{"formula": "MoSi2", "sg": "I4/mmm", "case": "interstitial B, most stable site, B next to 4 Si and 4 Mo, B taken from α-rhombohedral B", "xc": "PBEsol on rescaled r2SCAN geometries", "remark": "not checked against measurements", "E_sol (no ZPE) [eV]": 2.05}
{"formula": "amorphous oxide of In and Ga in the atomic ratio 3:1", "case": "In atom (neighbours O at 2.10, 2.17, 2.17, 2.23 and 2.23 Å; H at 1.92 Å; nearest metal In at 3.15 Å; 1.92 Å from the defect) at an O vacancy holding one H (charge +1; as H on metal; the missing O was bonded to 3 In and 1 Ga; nearest metals In at 2.1 Å, Ga at 2.2 Å, In at 2.2 Å, In at 2.5 Å and In at 3.4 Å)", "xc": "HSE06 ΔSCF on r2SCAN geometries", "remark": "not checked against measurements; a learned potential made the glass; without the cell's charged background, about 0.2 eV higher per unit of positive charge", "In 3d binding energy relative to the average for indium in the defect-free film [eV]": -0.12}
{"formula": "a free-standing (011) film of 12 cation layers cut from polar orthorhombic (Pca21) HfO2", "case": "polar axis c, with 1 × (F⁻ added on the positive face and O replaced by F on the negative face) per 37 Å² cell", "xc": "LDA on r2SCAN+rVV10 geometries", "remark": "not checked against measurements; the bare film is only metastable", "E(modified film + released H2O) − E(bare film + consumed HF), per pair of charges added to the faces [eV]": -4.652}
{"formula": "formation of CoH2(NH2)(PF3)3 from CoH(PF3)3 and NH3 by gas-phase oxidative addition", "xc": "PW6B95-D3(BJ)//ωB97X-D3(BJ)", "remark": "the same calculation in ωB97M-V missed its lab check on transition metals' reaction enthalpies; a species has a lower, rearranged form; the path may end in a higher isomer of the product; a species is a high-lying quintet, not what would really form", "ΔH of reaction at 298 K [kJ mol⁻¹]": 277.5}
{"formula": "m-phase HfO2(001) on an amorphous SiO2 layer", "case": "O atom (bonded to 4 Hf at 2.17 to 2.24 Å; 3.1 Å from the defect's centre; 2.6 Å into the monoclinic HfO2 from the interface) at an O vacancy (charge -1; spin moment 1 μB; 0.8 Å into the monoclinic HfO2 from the interface) in a stack", "xc": "HSE06 ΔSCF", "remark": "atoms' shifts narrowly missed their lab check; one small model of the interface; the mean of any spin-split line", "ΔBE of O 1s (reference: mean line inside monoclinic HfO2, defect absent) [eV]": -0.28}
{"formula": "amorphous In-Ga-Zn oxide (In:Ga:Zn = 3:1:1)", "case": "Ga atom (bonded to 6 O; to 5 O without the defect; 2.40 Å from the defect) at interstitial H (charge +1; as a hydroxyl; nearest metals Ga at 2.4 Å, Zn at 2.4 Å, Zn at 2.7 Å, In at 3.0 Å and In at 3.2 Å)", "xc": "r2SCAN", "remark": "such values missed their lab check; a learned potential made the glass", "C_Q(⁷¹Ga) [MHz]": -7.6, "electric-field-gradient (EFG) asymmetry η": 0.82}
{"formula": "diamond cubic Si", "sg": "Fd-3m", "case": "N on Si's site next to interstitial C, net spin 0 μB at charge +1 and 1 μB at charge 0", "xc": "DD-r2SCAN", "remark": "such values missed their lab check", "vertical emission energy for radiative electron capture at charge state +1 [eV]": 0.61, "vertical absorption energy for exciting an electron from the defect at charge 0 to the conduction band [eV]": 1.03, "vertical transition energy for radiative hole capture, initial charge state 0 [eV]": 0.12, "E_abs for hole photoemission to the valence band from q = +1 (vertical) [eV]": 0.54}
{"formula": "MgO", "case": "Ge_Mg defect, total spin moment of 0 μB in the +2 charge state and 1 μB in the +1 charge state", "xc": "HISS", "remark": "one charge is never the lowest (negative U); such values missed their lab check", "vertical absorption energy for exciting an electron from the defect at charge +1 to the conduction band [eV]": 4.78, "vertical transition energy for radiative hole capture, initial charge state +1 [eV]": 3.03}
{"formula": "gaseous RhCp(SMe2)", "case": "name: (cyclopentadienyl)(dimethyl sulfide)rhodium", "xc": "G0W0@ωB97X-D3(BJ)//ωB97X-D3(BJ)", "remark": "not checked against measurements; a ground state's spin is unsure", "BE of occupied level 19 (levels counted from the highest, degeneracies grouped) [eV]": 14.7, "BE of occupied level 20 (levels counted from the highest, degeneracies grouped) [eV]": 15.1, "BE of occupied level 21 (levels counted from the highest, degeneracies grouped) [eV]": 15.7, "BE of occupied level 22 (levels counted from the highest, degeneracies grouped) [eV]": 17.0, "BE of occupied level 23 (levels counted from the highest, degeneracies grouped) [eV]": 17.4, "BE of occupied level 24 (levels counted from the highest, degeneracies grouped) [eV]": 20.1}
{"formula": "exchange reaction GaH(CH3)2(g) + BH3(g) → GaH2(CH3)(g) + BH2CH3(g)", "xc": "collision theory for hard spheres 5 Å across", "remark": "not checked against measurements; no saddle was found, and the real rate may be far lower", "upper bound on log10 k_HPL at 100 °C (k in cm³/molecule/s)": -9.2, "upper bound on log10 k_HPL at 200 °C (k in cm³/molecule/s)": -9.1, "upper bound on log10 k_HPL at 300 °C (k in cm³/molecule/s)": -9.1, "upper bound on log10 k_HPL at 400 °C (k in cm³/molecule/s)": -9.1}
{"formula": "diamond-cubic Ge", "sg": "Fd-3m", "case": "vacancy of Ge next to interstitial F, at the measured lattice, charge -1, spin 1, about Cs symmetry", "xc": "PBEsol on HSE06 geometries", "remark": "the ground state is unsure; probably depends on the cell's size; not a gapped ground state in this method", "net unpaired spin on all fluorine atoms combined [electrons]": 0.04, "net unpaired spin on all germanium atoms combined [electrons]": 1.96}
{"formula": "gas-phase insertion pathway from MoBr4 + SiCl2 to Mo(SiBrCl2)Br3", "xc": "PW6B95-D3(BJ) on a saddle from the learned potential OrbMol-v2", "remark": "not checked against measurements; DFT didn't confirm this saddle", "transition-state electronic energy relative to the separated reactants, triplet path, step 2 of 2 [kJ mol⁻¹]": -95.4}
{"formula": "t-phase HfO2 (space group P42/nmc) with 3.12 cation% Sc and 3.12 cation% V", "case": "stress-free, Hf30ScVO64 SQS supercell, one configuration", "xc": "HSE06", "remark": "not checked against measurements; the tetragonal cell is distorted, and is tetragonal only on average", "theoretical band gap (counting any defect levels) [eV]": 3.97}
{"formula": "SiHOC(CF3)(CHC(CF3)(O))(ads) → SiOC(CF3)(CHC(CF3)(O))(ads) + H(ads) on Cu(111)", "xc": "r2SCAN+rVV10//rev-vdW-DF2", "remark": "not checked against measurements", "reaction energy relative to isolated adsorbed species, without coadsorbate interactions [eV]": 0.21}
{"formula": "AlH3I adsorbed on θ-CuAl2(101) (Al/Cu-terminated)", "xc": "optB88-vdW//rev-vdW-DF2", "remark": "the same calculation in rev-vdW-DF2 missed its lab check", "E_f [reference phases: Al(s), HI(g), H2(g)] [eV]": -1.77}
{"formula": "bare Si0.5Ge0.5(100) slab with surface dimers buckled in a p(2 × 2) pattern", "case": "C atom (in CH3; bonded to 3 H, and to Si of the surface) of reacted Pt(MeCp)Me3 (split into C8H13Pt (on Ge and Si) and CH3 (on Si)), adsorbate coverage of 0.82 per nm²", "xc": "r2SCAN on r2SCAN+rVV10 geometries", "remark": "one random arrangement of the alloy; other products may be lower", "Bader charge on C in the ground state [e]": -0.71, "Bader charge of C with the core hole (hole charge included) [e]": -1.38, "gain in QTAIM electron population of the adsorbate due to the core hole (exaggerates the charge transfer)": 0.28}
{"formula": "gas-phase abstraction Nb((CH3)3CN)(N(CH3)2)3 + CH3 → Nb(CH3C(CH2)(CH3)N)(N(CH3)2)3 + CH4", "xc": "transition-state theory with Eckart tunneling on ωB97M-V//ωB97X-D3(BJ)", "remark": "not checked against measurements", "log10 of the per-collision reaction probability at 100 °C in the high-pressure limit": -10.1, "log10 of the per-collision reaction probability at 200 °C in the high-pressure limit": -9.0, "log10 of the per-collision reaction probability at 300 °C in the high-pressure limit": -8.1, "log10 of the per-collision reaction probability at 400 °C in the high-pressure limit": -7.5}
{"formula": "surface reaction Ir(acac)(CO)2* -> Ir(acac)(CO)* + CO* on the (211) surface of Ir precovered with 7.7 NH per nm²", "case": "1.82 nm² cell, acac: acetylacetonate", "xc": "rev-vdW-DF2", "remark": "this method missed its lab check on clean surfaces' barriers; it may split as it lands; the barrier may be far too high, as the path may not begin at the reactant's lowest pose; the surface itself rearranges; the layer rearranges into a higher form than its reference, and a lower one may exist", "forward activation barrier from the adsorbed reactant [eV]": 0.69}
{"formula": "borosilicate glass with four B to 15 Si (modelled as Si30B8O72)", "case": "reaction B-O + H2 → B-H + H-O of one molecule with one B-O bond, at one 1.38 Å bond picked for a low product, with the attacked B bonded to 3 O, and the leaving O to 2 B at an angle of 130° to the bond", "xc": "PBE0-D3(BJ) on r2SCAN+rVV10 geometries", "remark": "the same calculation in r2SCAN+rVV10 missed its lab check on reaction energies; the glass is a bond-switching model", "ΔrE relative to the infinitely separated molecule and glass, negative if exoergic [eV]": 0.31}
{"formula": "Al(N(CH3)2)3 adsorbed on Al/Ni-terminated NiAl(110) precovered with 3.7 PF3 per nm²", "case": "1.64 nm² cell", "xc": "rev-vdW-DF2", "remark": "the layer rearranges into a higher form than its reference, and a lower one may exist", "shortest Al-Ni distance (adsorbate Al, surface Ni) [Å]": 2.41, "minimum Al(ads)-Al(surf) bond distance [Å]": 2.88, "shortest N-Al distance (adsorbate N, surface Al) [Å]": 2.02, "r_max(Al–N), adsorbate-internal bonds [Å]": 1.99, "r_max(C–N), adsorbate-internal bonds [Å]": 1.48}
{"formula": "surface step Al(CH3)BrCl* → AlBrCl* + CH3* on Al-terminated ZrAl3(110) with the D0₂₃ structure", "xc": "rev-vdW-DF2", "remark": "this method puts whole depositions too far uphill", "reaction energy relative to isolated adsorbed species, without coadsorbate interactions [eV]": 0.30}
{"formula": "HCHO on (CH3)3CN-precovered Mo(110) (2.9 (CH3)3CN/nm²)", "case": "A = 1.75 nm²", "xc": "rev-vdW-DF2", "remark": "this method missed its lab check on clean surfaces", "Ead (negative = bound) [eV]": -2.16}
{"formula": "ZnTe (F-43m) with Sb on 6.25% of the Te sites (1.1×10²¹ cm⁻³)", "case": "periodic array of neutral dopants, at the undoped r2SCAN+rVV10 lattice, no spin-orbit coupling", "xc": "LAK on r2SCAN geometries", "remark": "not checked against measurements", "valence band edge shift due to doping (lowest split component) [eV]": -0.556, "VBM spectral weight (lowest split component) [%]": 13, "energy shift upon doping of the second-lowest component of the split valence band maximum [eV]": 0.254, "Bloch spectral weight of the second level of the split VBM in order of increasing energy [%]": 86}
{"formula": "cubic O3Sc2", "case": "N_O-V_O associate, charge state -1, C1 symmetry", "xc": "RPBE at r2SCAN's lattice", "⟨d(N–Sc)⟩ over 4 Sc neighbors of the defect N [Å]": 2.066}